r²SCAN+rVV10 with HSE06 band edges gives the TiN(100)–monolayer GaS interface (remark: this method failed a lab check: a barrier's change between two contacts, against spectra) an n-SBH of 0.254 eV and a p-SBH of 3.02 eV. r²SCAN+rVV10 with HSE06 band edges gives orthorhombic CsCuO(110) deposited on hexagonal perovskite Ba<sub>5</sub>Nb<sub>4</sub>O<sub>15</sub>(0001) a ΔE<sub>v</sub> (CsCuO relative to Ba<sub>5</sub>Nb<sub>4</sub>O<sub>15</sub>) of 2.11 eV and a ΔE<sub>c</sub> (CsCuO relative to Ba<sub>5</sub>Nb<sub>4</sub>O<sub>15</sub>) of 0.199 eV. r²SCAN+rVV10 predicts that rhombohedral SrCN<sub>2</sub>(01-12) with a tetragonal ZnF<sub>2</sub>(110) overlayer, lattice match 2 has a separation work of 0.943 J/m^2, a shortest nearest-neighbour distance across the interface of 2.01 angstrom and a dipole-induced potential shift at the interface of 1.33 eV. r²SCAN+rVV10 predicts that P42/mnm TiO2(100) on F-43m AlAs(100) has a separation work of 0.967 J/m^2, a shortest nearest-neighbour distance across the interface of 1.77 angstrom and a dipole-induced potential shift at the interface of -0.0255 eV. r²SCAN+rVV10 gives cubic NaBr(100) with a cubic CdS(100) overlayer a separation work of 0.534 J/m^2, a shortest nearest-neighbour distance across the interface of 2.83 angstrom and a dipole-induced potential shift at the interface of 0.698 eV. r²SCAN with HSE06 band edges predicts that Ni3Ge on Si(001) has an n-SBH of 0.469 eV and a p-SBH of 0.650 eV. r²SCAN+rVV10 gives cubic NaBr(110) with an α2-Ti<sub>3</sub>Al(20-21) overlayer, lattice match 3 a shortest nearest-neighbour distance across the interface of 2.73 angstrom and a dipole-induced potential shift at the interface of 1.87 eV. r²SCAN+rVV10 predicts that Fm-3m NaI(110) on Immm CsS(011) has a separation work of 0.252 J/m^2, a shortest nearest-neighbour distance across the interface of 2.87 angstrom and a dipole-induced potential shift at the interface of 1.19 eV. r²SCAN+rVV10 predicts that orthorhombic MgB<sub>7</sub>(010) with an orthorhombic SrHfO<sub>3</sub>(001) overlayer has a separation work of 2.28 J/m^2, a shortest nearest-neighbour distance across the interface of 1.48 angstrom and a dipole-induced potential shift at the interface of -1.31 eV. r²SCAN+rVV10 predicts that a bilayer of InSb<sub>2</sub>S<sub>4</sub>Cl has an interfacial work of separation of 0.402 J/m^2, an interlayer sliding stiffness of 17.9 GPa/nm and a z<sub>min</sub>(upper-layer nuclei) − z<sub>max</sub>(lower-layer nuclei) of 1.75 angstrom. r²SCAN+rVV10 gives P63/mmc Ti(0001) on Pm-3m BaSnO3(100), fit 2 (remark: this method failed a lab check: work of separation) a separation work of 4.97 J/m^2. r²SCAN gives the WC/BeTe(110) metal-semiconductor junction an interfacial energy γ of 2.57 J/m^2. r²SCAN+rVV10 predicts that monoclinic Zn<sub>3</sub>Mo<sub>2</sub>O<sub>9</sub>(10-2) with a cubic NaF(100) overlayer has a separation work of 0.360 J/m^2, a shortest nearest-neighbour distance across the interface of 1.97 angstrom and a dipole-induced potential shift at the interface of -0.883 eV. r²SCAN predicts that Gd3MgO in Pm-3m has a bulk modulus K of 67 GPa. GGA-PBEsol predicts that ErIr2Pt in P4/mmm, no. 123 has a bulk modulus K of 235 GPa. r²SCAN+rVV10 with HSE06 band edges predicts that cubic TiPtSn(110) deposited on hexagonal BN(0001) has a ΔE<sub>v</sub> (TiPtSn relative to BN) of 2.49 eV and a ΔE<sub>c</sub> (TiPtSn relative to BN) of -1.82 eV. r²SCAN predicts that AuIr/HfSiO<sub>4</sub> (remark: a learned potential made the glass) has a work function Φ of the detached electrode of 4.99 eV and an unrelaxed W<sub>sep</sub> of 0.354 J/m^2. r²SCAN+rVV10 predicts that tetragonal CuBSe<sub>2</sub>(110) with a trigonal BaMg<sub>2</sub>Bi<sub>2</sub>(10-11) overlayer has a separation work of 0.354 J/m^2, a shortest nearest-neighbour distance across the interface of 2.76 angstrom and a dipole-induced potential shift at the interface of -0.298 eV. r²SCAN predicts that DyRu2Si2 in I4/mmm has a formation enthalpy of -1.0 eV per atom. r²SCAN+rVV10 with HSE06 band edges gives Pm-3m SrTiO3(110) on R-3m AgScO2(01-12) a ΔE<sub>v</sub> (SrTiO<sub>3</sub> relative to AgScO<sub>2</sub>) of -1.00 eV and a ΔE<sub>c</sub> (SrTiO<sub>3</sub> relative to AgScO<sub>2</sub>) of -1.19 eV. r²SCAN+rVV10 with HSE06 band edges predicts that Fm-3m NbC(100) on Fm-3m MgO(100) (remark: this method failed a lab check: a barrier's change between two metals on one substrate) has an n-SBH of 3.34 eV and a p-SBH of 3.35 eV. r²SCAN+rVV10 predicts that Fm-3m CaF2(111) on Fdd2 PtF4(110) has a separation work of 0.975 J/m^2, a shortest nearest-neighbour distance across the interface of 1.94 angstrom and a dipole-induced potential shift at the interface of -1.68 eV. r²SCAN predicts that Zn<sub>3</sub>Mn<sub>2</sub>O<sub>5</sub> in Cmc2<sub>1</sub> has a largest atomic magnetic moment of 3.91 Bohr magnetons, a μ<sub>0M</sub> of 0.00 T and an energy advantage of parallel spin alignment over the best alternative arrangement of -122 meV per magnetic atom. r²SCAN+rVV10 gives rhombohedral Al<sub>2</sub>O<sub>3</sub>(0001) with a hexagonal Ru(0001) overlayer (remark: this method failed a lab check: work of separation) a separation work of 2.11 J/m^2.